Computed values

| compound | space group | system | method | result |
|---|---|---|---|---|
| (001)-oriented Zr3FeSb3 surface | No. 36 | - | r²SCAN | E_surf 0.98 J m-2 |
| Pd5Cd | No. 12 | - | DFT-LDA | crystal density 12.14 g/cc; decomposition energy (negative if stable) 15 meV/atom; D(EF) 1.42 per eV per atom |
| NaBa4Sb3 | No. 62 | - | HSE | computed direct gap Eg^dir 0.91 eV; computed Eg^SOC 0.73 eV |
| Li4Sr3Ge2N6 | No. 8 | - | r²SCAN | computed bandgap 2.65 eV |
| (101)-oriented CaRh2ZnP surface | No. 129 | - | r²SCAN | WF 3.29 eV |
| PbInTe2 | No. 166 | - | r²SCAN+rVV10 | net magnetic moment μ 0.00 μB/atom |
| Tm2BeO4 | Pnma | - | r²SCAN | formation energy -3.67 eV per atom |
| Ba5Hf3C2O10 | No. 51 | - | r²SCAN | net magnetic moment μ 0.00 μB/atom |
| BiVO4 | Pbcn | - | r²SCAN | Wulff-shape surface energy Σγ_hkl A_hkl/ΣA_hkl 0.44 J m-2; largest {hkl} Wulff area fraction 37 %; ECS flatness 1.31; crystal elongation from the Wulff construction 1.05; sphericity of the Wulff shape 0.89; E_form (5 nm NP) -2.059 eV per atom |
| Ca3Ge7Si5O27 | No. 1 | chromium-for-germanium substitution (Cr_Ge) | derived from HSE06, and from the study of a defect (r²SCAN, against HSE06's band edges) | energy separation between the chromium acceptor level and the closer band edge 2.34 eV |
| MnZn5In11AlSn6Sb24 | No. 1 | - | r²SCAN+rVV10 | net magnetic moment μ 0.00 μB/atom |
| Na2HgGeO4 | No. 7 | hydrogen in an interstitial position (H_i) | the study of a defect in DD-RSH-CAM (with r²SCAN's lattice and size correction) | DD-RSH-CAM donor level of Hi below the conduction band minimum 0.28 eV; distance of the deepest charge transition level from the closer band edge, calculated with DD-RSH-CAM 0.28 eV; formation energy of interstitial H⁺ with the Fermi level at the valence band maximum (DD-RSH-CAM, H2 gas reference) -3.39 eV |
| (010)-oriented NdWN3 surface | No. 29 | - | r²SCAN | E_surf 1.27 J m-2 |
| Li3Ag4Cd6In7S20 | No. 82 | - | r²SCAN+rVV10 | net magnetic moment μ 0.00 μB/atom |
| Nb2MoCN2 | No. 25 | - | r²SCAN | atomic volume 10.7 Å³ per atom |
| Ba2Sr4C9 | No. 12 | - | HSE | computed direct gap Eg^dir 1.00 eV; computed Eg^SOC 1.00 eV |